First-principles data

perovskite PbTiO3, (110) film at +2% biaxial strain, space group P1, pseudocubic axes a ≤ b, single domain at 0 K and fixed strain by r2SCAN+rVV10 with PBEsol's Born charges and ε∞ (remark: this method missed its lab check; the cell is polar, so this may be a frozen ferroelectric's response) => mean static permittivity 99.8, static permittivity normal to the film 73.9, static permittivity along a 86.0, static permittivity along b 52.9, static permittivity along c 160
amorphous In-Zn-O with In:Zn = 5:1, O atom (neighbours Zn at 1.95 Å (which has 4 O), In at 2.06 Å (5 O), In at 2.13 Å (6 O)), defect-free, quenched sample 2, 1 eV broadening, energy scale calibrated to ZnO's measured peak by LAK with a full core hole on r2SCAN geometries (remark: not checked against measurements; a learned potential made the glass) => peak cross-section of the O K-edge absorption (1st of 3 peaks) 0.75 Mb, peak cross-section of the O K-edge absorption (2nd of 3 peaks) 0.69 Mb, peak cross-section of the O K-edge absorption (3rd of 3 peaks) 0.74 Mb
intermediate of the gas-phase ligand exchange Mo(CH2CHCH2)Cp(CO)2 + AlI3 → MoCpI(CO)2 + Al(CH2CHCH2)I2, singlet, with both the old and the new bonds by PW6B95-D3(BJ)//ωB97X-D3(BJ) (remark: not checked against measurements) => enthalpy at 298 K relative to the separated reactants -41.7 kJ/mol
rhombohedral perovskite LaAlO3, Nb_La center, with the pure elements as reservoirs by r2SCAN with HSE06 band edges (remark: not checked against measurements) => formation energy with Fermi level in mid gap 5.09 eV, most stable charge with Fermi level in mid gap 2 e
first intermediate in the aqueous cleavage of the Si-O bond of Si(CH3)2(OH)-OSi(OH)3 (a cluster model of a low-k organosilicate) by H2PO4⁻, 3 further explicit waters, etchant at 1 mol/L, associative path; at this point: adduct by ωB97M-V/SMD//B3LYP-D4 => Si-O Wiberg bond order (bond to the leaving group) 0.54, intrinsic atomic orbital charge on the central Si 1.67 e, intrinsic atomic orbital charge on the leaving O -1.04 e
gaseous Se(NH2), name: amidoselenium by binary-encounter-Bethe (BEB) theory on Hartree-Fock orbitals with an ωB97M-V threshold (remark: not checked against measurements; its ionization threshold is unsure) => total electron-impact ionization cross section at 10 eV 0.343 Å²
a-In–Ga–Zn–O with cation ratio In:Ga:Zn = 1:4:1, O atom (bonded to 2 In, 1 Ga and 1 Zn; 2.83 Å from the defect) at interstitial H (charge +1; as a hydroxyl; nearest metals Zn at 2.5 Å, Ga at 2.6 Å, In at 2.6 Å, Ga at 2.8 Å and Ga at 2.8 Å) by r2SCAN (remark: such values missed their lab check; a learned potential made the glass; includes a lasting rearrangement of the glass) => quadrupole coupling C_Q of ¹⁷O -3.10 MHz, field-gradient asymmetry η 0.84
Ir(111), with a quarter layer of O in fcc hollows (2×2), Cl atom (in C2H6ClSi; bonded to Si, and to Ir of the surface) of reacted SiMe2Cl2 (split into C2H6ClSi (on Ir and O) and Cl (on Ir)), coverage 0.98 per nm² by RPBE ΔSCF on r2SCAN+rVV10 geometries (remark: not checked against measurements; other products may be lower) => core-level Cl 2p3/2 binding-energy shift (relative to Cl bonded to Si in gaseous SiMe2Cl2, after adding the adsorbate-free surface's work function) -1.22 eV